Computed values

With harmonic transition-state theory on r2SCAN+rVV10//rev-vdW-DF2, we obtain for the reaction cyclo[CH(SiI2)CHCHCHCH]* → cyclo[CH(SiI)CHCHCHCH]* + I* on Si-terminated IrSi(011) (axes b < a < c) (remark: the same calculation in rev-vdW-DF2 missed its lab check on barriers) a log10 of the rate constant of the forward reaction in s⁻¹ at 200 °C of 10.6, a log10 of the rate constant of the forward reaction in s⁻¹ at 300 °C of 10.9, a log10 of the rate constant of the forward reaction in s⁻¹ at 400 °C of 11.1 and a lg(k_rev/s⁻¹) at 300 °C, site-normalised, unit coverages of 9.0.
With harmonic transition-state theory on optB88-vdW//rev-vdW-DF2, we obtain for MoBr* dissociation into Mo* and Br* on O-precovered, Si-terminated tetragonal MoSi₂(112) (12.1 O/nm²) (slab cell with a surface area of 1.24 nm²) (remark: the same calculation in rev-vdW-DF2 missed its lab check on clean surfaces' barriers; the surface itself rearranges; the layer rearranges into a higher form than its reference, and a lower one may exist; the layer has a lower arrangement that the search missed; may include a further rebuilding of the surface) a log10 of the rate constant of the forward reaction in s⁻¹ at 200 °C of 10.2, a log10 of the rate constant of the forward reaction in s⁻¹ at 300 °C of 10.6 and a log10 of the rate constant of the forward reaction in s⁻¹ at 400 °C of 10.8.
Calculations on the reaction IrO(cod)* → Ir(cod)* + O* on Ir(111) (cod: 1,5-cyclooctadiene) with harmonic transition-state theory on r2SCAN+rVV10//rev-vdW-DF2 (remark: the same calculation in rev-vdW-DF2 missed its lab check on barriers) yield a log10 of the rate constant of the forward reaction in s⁻¹ at 200 °C of 12.2, a log10 of the rate constant of the forward reaction in s⁻¹ at 300 °C of 12.4, a log10 of the rate constant of the forward reaction in s⁻¹ at 400 °C of 12.5 and a lg(k_rev/s⁻¹) at 300 °C, site-normalised, unit coverages of 9.5.
Calculations on Mo(111): N₂H₄* → 2 NH₂* with harmonic transition-state theory on r2SCAN+rVV10//rev-vdW-DF2 (remark: the same calculation in rev-vdW-DF2 missed its lab check on barriers) yield a log10 of the rate constant of the forward reaction in s⁻¹ at 200 °C of 10.4, a log10 of the rate constant of the forward reaction in s⁻¹ at 300 °C of 11.0, a log10 of the rate constant of the forward reaction in s⁻¹ at 400 °C of 11.3, a lg(k_rev/s⁻¹) at 300 °C, site-normalised, unit coverages of -17.5 and a common logarithm of the reaction probability per molecule striking the surface from the gas at 300 °C of 0.0.
Calculations on the surface reaction CH₃CH(CH₃)OH_ads → CH₃CH(CH₂)OH_ads + H_ads on single-crystal Ru(0001) with harmonic transition-state theory on optB88-vdW//rev-vdW-DF2 (remark: the same calculation in rev-vdW-DF2 missed its lab check on barriers) yield a log10 of the rate constant of the forward reaction in s⁻¹ at 200 °C of 6.0, a log10 of the rate constant of the forward reaction in s⁻¹ at 300 °C of 7.1, a log10 of the rate constant of the forward reaction in s⁻¹ at 400 °C of 7.9, a lg(k_rev/s⁻¹) at 300 °C, site-normalised, unit coverages of 6.3 and a common logarithm of the reaction probability per molecule striking the surface from the gas at 300 °C of -1.3.
Calculations on breaking of the H–Si bond of surface-bound SiH, giving H* and Si*, on Rh(211) predosed to 20.6 Si per nm² (slab cell with a surface area of 1.07 nm²) with harmonic transition-state theory on optB88-vdW//rev-vdW-DF2 (remark: the same calculation in rev-vdW-DF2 missed its lab check on clean surfaces' barriers; the surface itself rearranges; the layer rearranges into a lower form than its reference; the layer has a lower arrangement that the search missed; the barrier may be too high, as the path starts above the reactants' lowest state; counts from the reactant's rearranged layer; the top may be too high, as its layer is in a higher form than the reactant's; a lower path, on which other bonds change too, may exist) yield a log10 of the rate constant of the forward reaction in s⁻¹ at 200 °C of -0.1, a log10 of the rate constant of the forward reaction in s⁻¹ at 300 °C of 2.2 and a log10 of the rate constant of the forward reaction in s⁻¹ at 400 °C of 3.7.
Calculations on the surface reaction CH₃C(CH₃)NCHCH_ads → CH₃CCH₃_ads + CHCHN_ads on NiSi₂(111), Si termination with harmonic transition-state theory on r2SCAN+rVV10//rev-vdW-DF2 (remark: the same calculation in rev-vdW-DF2 missed its lab check on barriers) yield a log10 of the rate constant of the forward reaction in s⁻¹ at 200 °C of 7.4, a log10 of the rate constant of the forward reaction in s⁻¹ at 300 °C of 8.6, a log10 of the rate constant of the forward reaction in s⁻¹ at 400 °C of 9.4 and a lg(k_rev/s⁻¹) at 300 °C, site-normalised, unit coverages of 10.9.
With harmonic transition-state theory on optB88-vdW//rev-vdW-DF2, we obtain for the surface reaction BHCl_ads → BCl_ads + H_ads on single-crystal W(110) (remark: the same calculation in rev-vdW-DF2 missed its lab check on barriers) a log10 of the rate constant of the forward reaction in s⁻¹ at 200 °C of 11.0, a log10 of the rate constant of the forward reaction in s⁻¹ at 300 °C of 11.4, a log10 of the rate constant of the forward reaction in s⁻¹ at 400 °C of 11.6 and a lg(k_rev/s⁻¹) at 300 °C, site-normalised, unit coverages of 9.1.
With harmonic transition-state theory on optB88-vdW//rev-vdW-DF2, we obtain for the reaction Ni(dmap)* + H* → Ni* + Hdmap* on Ni/Si-terminated NiSi(111) (Hdmap: 1-dimethylamino-2-propanol, dmap: 1-dimethylamino-2-propoxide) (remark: the same calculation in rev-vdW-DF2 missed its lab check on barriers; the saddle is only one stage's, and another may be higher; a much lower path may exist; DFT didn't follow the whole path) a log10 of the site-normalized forward rate constant in s⁻¹ at unit coverages, 200 °C of -12.4, a log10 of the site-normalized forward rate constant in s⁻¹ at unit coverages, 300 °C of -7.8, a log10 of the site-normalized forward rate constant in s⁻¹ at unit coverages, 400 °C of -4.6 and a lg(k_rev/s⁻¹) at 300 °C, site-normalised, unit coverages of 7.9.
With harmonic transition-state theory on rev-vdW-DF2, we obtain for the reaction Al(CH3CH(CH2)CH3)3I* → Al(CH3CH(CH2)CH3)2I* + CH3CH(CH2)CH3* on Al-terminated θ-CuAl2(001) (remark: this method missed its lab check on barriers; only an estimate, as no saddle converged) a log10 of the rate constant of the forward reaction in s⁻¹ at 200 °C of 9.1, a log10 of the rate constant of the forward reaction in s⁻¹ at 300 °C of 9.8, a log10 of the rate constant of the forward reaction in s⁻¹ at 400 °C of 10.3 and a lg(k_rev/s⁻¹) at 300 °C, site-normalised, unit coverages of 4.9.
Calculations on the surface reaction BHCl_ads → BH_ads + Cl_ads on single-crystal Co(0001) with harmonic transition-state theory on r2SCAN+rVV10//rev-vdW-DF2 (remark: the same calculation in rev-vdW-DF2 missed its lab check on barriers) yield a log10 of the rate constant of the forward reaction in s⁻¹ at 200 °C of 8.6, a log10 of the rate constant of the forward reaction in s⁻¹ at 300 °C of 9.3, a log10 of the rate constant of the forward reaction in s⁻¹ at 400 °C of 9.8 and a lg(k_rev/s⁻¹) at 300 °C, site-normalised, unit coverages of 6.5.
Calculations on CH₃C(CH₂)CH₂* dissociation to CH₃C(CH)CH₂* + H* on the TiN(100) surface exposing both N and Ti with harmonic transition-state theory on RPBE//rev-vdW-DF2 yield a log10 of the rate constant of the forward reaction in s⁻¹ at 200 °C of -5.1, a log10 of the rate constant of the forward reaction in s⁻¹ at 300 °C of -1.9, a log10 of the rate constant of the forward reaction in s⁻¹ at 400 °C of 0.3 and a lg(k_rev/s⁻¹) at 300 °C, site-normalised, unit coverages of 9.3.
Calculations on SiF₃N(CH₃)₂* ⟶ SiF₂N(CH₃)₂* + F* at the Ni-terminated (100) facet of δ-phase Ni₂Si (lattice constants b < a < c) with harmonic transition-state theory on RPBE//rev-vdW-DF2 yield a log10 of the rate constant of the forward reaction in s⁻¹ at 200 °C of -0.5, a log10 of the rate constant of the forward reaction in s⁻¹ at 300 °C of 1.7, a log10 of the rate constant of the forward reaction in s⁻¹ at 400 °C of 3.2, a lg(k_rev/s⁻¹) at 300 °C, site-normalised, unit coverages of 0.3 and a common logarithm of the reaction probability per molecule striking the surface from the gas at 300 °C of -16.8.
Calculations on SiH₂Cl(a) → SiH₂(a) + Cl(a) on the Si-terminated (111) face of CoSi₂ with harmonic transition-state theory on RPBE//rev-vdW-DF2 yield a log10 of the rate constant of the forward reaction in s⁻¹ at 200 °C of 9.1, a log10 of the rate constant of the forward reaction in s⁻¹ at 300 °C of 9.6, a log10 of the rate constant of the forward reaction in s⁻¹ at 400 °C of 10.0 and a lg(k_rev/s⁻¹) at 300 °C, site-normalised, unit coverages of 10.7.
Calculations on *SiI₂CH₃ → *SiICH₃ + *I on t-WSi₂(112) (tetragonal phase, Si-terminated) with harmonic transition-state theory on r2SCAN+rVV10//rev-vdW-DF2 (remark: the same calculation in rev-vdW-DF2 missed its lab check on barriers) yield a log10 of the rate constant of the forward reaction in s⁻¹ at 200 °C of 8.3, a log10 of the rate constant of the forward reaction in s⁻¹ at 300 °C of 9.0, a log10 of the rate constant of the forward reaction in s⁻¹ at 400 °C of 9.5 and a lg(k_rev/s⁻¹) at 300 °C, site-normalised, unit coverages of 4.2.
Calculations on TiCpCl3 dechlorination (TiCpCl3* + Al(CH₃)₂Cl* → TiCpCl2* + Al(CH₃)₂Cl₂*) on the Al termination of γ-TiAl(110) with harmonic transition-state theory on optB88-vdW//rev-vdW-DF2 (remark: the same calculation in rev-vdW-DF2 missed its lab check on barriers; the program warned about an electronic state; a lower minimum lies just before the saddle; only an estimate, as no saddle converged; further bonds break past the saddle) yield a log10 of the site-normalized forward rate constant in s⁻¹ at unit coverages, 200 °C of 9.1, a log10 of the site-normalized forward rate constant in s⁻¹ at unit coverages, 300 °C of 9.4 and a log10 of the site-normalized forward rate constant in s⁻¹ at unit coverages, 400 °C of 9.7.
Calculations on the reaction SiCH3* + H* → CH4* + Si* on Si-terminated PtSi(011) (axes b < a < c) with harmonic transition-state theory on rev-vdW-DF2 (remark: this method missed its lab check on barriers) yield a log10 of the site-normalized forward rate constant in s⁻¹ at unit coverages, 200 °C of -7.9, a log10 of the site-normalized forward rate constant in s⁻¹ at unit coverages, 300 °C of -4.3, a log10 of the site-normalized forward rate constant in s⁻¹ at unit coverages, 400 °C of -1.8 and a lg(k_rev/s⁻¹) at 300 °C, site-normalised, unit coverages of 0.0.
With harmonic transition-state theory on optB88-vdW//rev-vdW-DF2, we obtain for the reaction Rh(Me-amd)(CO)2* → Rh(Me-amd)(CO)* + CO* on Si-terminated MnP-type RhSi(011) (axes b < a < c) (Me-amd: N,N'-dimethylacetamidinate) (remark: the same calculation in rev-vdW-DF2 missed its lab check on barriers; the saddle has no imaginary mode on a rigid slab) a log10 of the rate constant of the forward reaction in s⁻¹ at 200 °C of 5.6, a log10 of the rate constant of the forward reaction in s⁻¹ at 300 °C of 6.9, a log10 of the rate constant of the forward reaction in s⁻¹ at 400 °C of 7.8, a lg(k_rev/s⁻¹) at 300 °C, site-normalised, unit coverages of 5.0 and a common logarithm of the reaction probability per molecule striking the surface from the gas at 300 °C of 0.0.
Calculations on AlCl₄(a) → AlCl₃(a) + Cl(a) on the Al-terminated (110) face of Al₃Ti with harmonic transition-state theory on r2SCAN+rVV10//rev-vdW-DF2 (remark: the same calculation in rev-vdW-DF2 missed its lab check on barriers) yield a log10 of the rate constant of the forward reaction in s⁻¹ at 200 °C of 12.1, a log10 of the rate constant of the forward reaction in s⁻¹ at 300 °C of 12.2, a log10 of the rate constant of the forward reaction in s⁻¹ at 400 °C of 12.2 and a lg(k_rev/s⁻¹) at 300 °C, site-normalised, unit coverages of 8.5.
Calculations on the reaction Ru(Me-amd)* → Ru(CH3NC(CH3)NCH2)* + H* on Al-terminated RuAl(100) (Me-amd: N,N'-dimethylacetamidinate) with harmonic transition-state theory on r2SCAN+rVV10//rev-vdW-DF2 (remark: the same calculation in rev-vdW-DF2 missed its lab check on barriers; the barrier may be too low, as DFT didn't follow the whole path) yield a log10 of the rate constant of the forward reaction in s⁻¹ at 200 °C of 4.2, a log10 of the rate constant of the forward reaction in s⁻¹ at 300 °C of 5.9, a log10 of the rate constant of the forward reaction in s⁻¹ at 400 °C of 7.0 and a lg(k_rev/s⁻¹) at 300 °C, site-normalised, unit coverages of 3.0.
Calculations on the reaction Ti(CH3)2Cp2* + H* → Ti(CH3)Cp2* + CH4* on Si-terminated C54-TiSi2(111) with harmonic transition-state theory on RPBE//rev-vdW-DF2 yield a log10 of the site-normalized forward rate constant in s⁻¹ at unit coverages, 200 °C of 2.3, a log10 of the site-normalized forward rate constant in s⁻¹ at unit coverages, 300 °C of 4.1, a log10 of the site-normalized forward rate constant in s⁻¹ at unit coverages, 400 °C of 5.4 and a lg(k_rev/s⁻¹) at 300 °C, site-normalised, unit coverages of -6.4.
Calculations on the elementary step Si₂* → 2 Si* on CoAl(110) with mixed Al/Co termination with harmonic transition-state theory on rev-vdW-DF2 (remark: this method missed its lab check on barriers) yield a log10 of the rate constant of the forward reaction in s⁻¹ at 200 °C of 7.7, a log10 of the rate constant of the forward reaction in s⁻¹ at 300 °C of 8.6, a log10 of the rate constant of the forward reaction in s⁻¹ at 400 °C of 9.2 and a lg(k_rev/s⁻¹) at 300 °C, site-normalised, unit coverages of 7.4.